Formula & Symmetry & Method & Remark & Formation energy [eV/atom] \\
\hline
LaYGa2 & P4/mmm & optPBE-vdW & doubtful: it includes the strain energy of another functional's geometry & -0.61 \\
Ni$_4$AgAuSn$_8$ & C2/m, monoclinic & SOGGA11 & doubtful: it includes the strain energy of another functional's geometry & -0.32 \\